Computed values

With RPBE, we obtain for a Mg$_{3}$Pd$_{20}$Si$_{6}$(111) slab [F$\bar{4}$3m] a H adsorption energy (RPBE) of -0.23 eV.